Q: What does r²SCAN give for NiRhAg₄ (I422)?
A: The electronic density of states near the Fermi level (within about 0.2 eV) is 0.453 states/eV per atom, the spin polarization near E_F is -28.26 %, the highest spin moment of any atom is 0.809 μ_B, the intraband plasma frequency ω_p (isotropic average) is 5.458 eV, the in-plane Drude plasma frequency is 4.895 eV and the bare c-axis plasma frequency ω_p,c is 6.437 eV.

Task: estimate the WC result for NiLaSb (P6₃/mmc).
Answer: electronic density of states near the Fermi level (within about 0.2 eV) 0.527 states/eV per atom

Task: estimate the LDA (VWN)+SOC result for L12 AlPt₃ (-1.5% uniaxial deformation along [111]).
Answer: electronic density of states near the Fermi level (within about 0.2 eV) 0.641 states/eV per atom and average electron speed at the Fermi level 3.552 10⁵ m/s

Q: What does PBEsol+SOC give for Pt₂Ta₅Ti (P-4m2)?
A: The electronic density of states near the Fermi level (within about 0.2 eV) is 0.743 states/eV per atom.